[r2SCAN] Zr2Ir6B (P4/mmm): near-Fermi-level density of states (DOS, window half-width ≈ 0.4 eV) = 0.372 states/eV per atom
[PBEsol] Al4Si (I4/m, tetragonal), (110) surface, 13.2 Å film: E_vac − EF = 4.20 eV
[rev-vdW-DF2] ZrSnS4 (Pmn21), sheet, 1 layer: cleaving energy = 0.29 J/m2
[HSE06] Pd2In3 (P-3m1), Y substituting for Pd, 8.33% Y: near-Fermi-level density of states (DOS, window half-width ≈ 0.4 eV) = 0.261 states/eV per atom
[HISS] BrN3Pb (Pnma, orthorhombic), (010) surface, 8.4 Å film: calculated direct band gap = 4.100 eV
[r2SCAN] F6MgMnRb2 (P4/mmm, tetragonal) (remark: not the ground state): largest local spin magnetic moment μ_spin = 4.404 μ_B
[r2SCAN] F6FrRh (R-3, rhombohedral), (11-20) surface, 12.0 Å film: ionization potential = 7.74 eV
[r2SCAN+SOC] AgAu3Pd3 (P63/m, hexagonal), (0001) surface, 11.7 Å film: E_vac − EF = 5.23 eV
[HSEsol] C4MoTi3 (R-3m, rhombohedral), (11-20) surface, 6.1 Å film (remark: doubtful: it includes the strain energy of another functional's geometry): γ_surf = 3.75 J/m2
[r2SCAN] Al2As3In3NSb (Cm, monoclinic): density = 5.255 g/cm^3, mean nearest-neighbor separation = 2.336 Å, a-axis length = 21.16 Å, lattice parameter b = 4.129 Å, unit-cell edge length c = 5.688 Å, lattice parameter β (conventional cell) = 105.2 deg
[PBEsol] Ag3Cu4 (I4mm, tetragonal): near-Fermi-level density of states (DOS, window half-width ≈ 0.4 eV) = 0.287 states/eV per atom
[LDA] C3Ti3V (Cmcm, orthorhombic), (001) surface, 10.8 Å film: E_vac − EF = 4.37 eV
[PET-MAD-S 1.6 (machine-learned potential)] In7P2Sb5 (P1, triclinic), Ge_Sb center (site 5 of 5), 1 in 10: substitution energy E_sub = 0.72 eV
[SevenNet-0 (machine-learned potential)] AsBiLa4Se2 (P2/m, monoclinic), neutral Bi_i center, 32-atom cell, from the pure elements: formation energy E_f = 2.18 eV
[r2SCAN] AlBa3O (Pm-3m, cubic): mean atomic volume = 32.7 Å³/atom
[LDA] InSe2, neutral V_In center in a sheet, 24-atom cell: calculated largest spacing between adjacent energy levels near the Fermi level = 0.258 eV, calculated occupied-unoccupied gap = 0.000 eV